First-principles data

crystal; space group; system; theory; remark; result; measured
beryllium mercury zinc sulfide BeHgZn₂S₄; R3m; -; PET-OMAD-S (machine-learned potential); -; "modulus of rigidity (Hill average) 27.05 GPa; E_VRH 72.17 GPa; second-order elastic constant C11 108.3 GPa; second-order elastic constant C12 47.75 GPa; second-order elastic constant C13 48.61 GPa; second-order elastic constant C33 152.9 GPa"; -
silver niobium sulfide AgNbS₃; P2₁/m; -; HSE06+D3(BJ); -; computed min. direct gap 0.649 eV; -
α′-CoFe; -; +1.6% [001] uniaxial strain, lateral dimensions fixed; WC; -; "density of electronic states g(E) within roughly 0.2 eV on either side of the Fermi level 0.811 states/eV per atom; Fermi-surface average of vF 3.688 10⁵ m/s; spin polarization near EF -61.14 %; largest single-site spin moment (m_max) 2.756 Bohr magnetons"; unstrained CoFe (Pm-3m): ordered moment 2.8 μB (for Fe, ordered alloy, approximate, neutron diffraction and magnetization)
ordered BeAg₂Si₀.₅Ge₀.₅S₄; Amm2; -; PBEsol; -; formation energy from the elements -0.46 eV atom⁻¹; -
tin palladium telluride SnPd₃Te₆; R3m; -; PBEsol; -; "crystallographic density Dx 8.227 g cm⁻³; average distance from each atom to its closest neighbor 2.729 angstrom; lattice parameter a 4.044 angstrom; lattice constant c 51.46 angstrom; average of the 6 shortest interatomic distances from the Sn site 2.904 angstrom"; -
CNTi₄; Cmmm; -; TM; -; average volume per atom 12.7 Å^3/atom; -
carbon diselenide; P4₂/mnm; under 2 GPa; HSE06+D3; doubtful; hole effective mass (harmonic mean over directions) 0.610 m0; -
SrBi2PbO6; R3; on the lattice of SrBi2TiO6; HSE06+BSE; -; median optical excitation energy 5.967 eV; -
AsGePSnZn; P1; (001) plane strained biaxially by -2%; PBEsol; -; "density of electronic states g(E) within roughly 0.2 eV on either side of the Fermi level 0.075 states/eV per atom; energy difference ΔE with respect to the unstrained lattice 7.272 meV atom⁻¹; mean biaxial stress (tension positive) -2.753 GPa"; -
AsHMgZn; R3̄m; -; PBEsol; -; hole effective mass (harmonic mean over directions) 0.715 m0; -
CoNiGeSi; Pm; +0.5% biaxial strain in the (001) plane; r2SCAN; -; "longest Si bond length in the first coordination shell 2.380 angstrom; (001) out-of-plane strain -0.460 %"; -
tantalum niobium selenide TaNbSe; P4mm; -; vdW-DF3-opt1; -; average volume per atom 18.6 Å^3/atom; -
calcium copper germanide Ca₂CuGe₂; C2/m; uniaxial strain ε = -1% along [100]; r2SCAN; -; average volume per atom 21.1 Å^3/atom; -
La3B2C2O2; C2/m; -; HSE06; -; computed band gap 0.00 eV; -
CuTa3Nb2Ru6; P4mm; -; PBEsol; -; average volume per atom 15.1 Å^3/atom; -
As₄Si₃; P4̄3m; -4.5% [111] uniaxial strain, lateral dimensions fixed; PET-MAD-S 1.6 (machine-learned potential); without LO-TO splitting; highest optical phonon frequency at Γ 452 cm^-1; -
hafnium tungsten oxide HfWO₅; C2/m; uniaxial strain ε = +0.5% along [001]; AM05; doubtful; electron effective mass m* 1.29 m0; -
CsCuC2; P42/mmc; -; PBEsol; -; average volume per atom 27.4 Å^3/atom; -
Ti2PtAl3; P63/mmc; -; MS-B86bl; doubtful; average volume per atom 15.8 Å^3/atom; -
cadmium zirconium oxide CdZr₃O; Cmcm; -; HSE06; -; average volume per atom 18.1 Å^3/atom; -
Co4Al3Ni3; P3m1; -; PET-OMat-S (machine-learned potential); -; lowest zone-center optical phonon frequency (negative if imaginary) 43.89 cm^-1; -
strontium lead sulfide Sr₅PbS₆; P3̄1m; -; HSE06; -; formation energy from the elements -1.92 eV atom⁻¹; -
C₃Ge₁₃; R3m; -; r²SCAN-L; doubtful: it includes the strain energy of another functional's geometry; formation energy from the elements 0.43 eV atom⁻¹; -
ordered In₀.₅Ga₀.₅P₀.₇₅Sb₀.₂₅; Cm; -; GFN1-xTB (tight binding); -; average volume per atom 25.2 Å^3/atom; -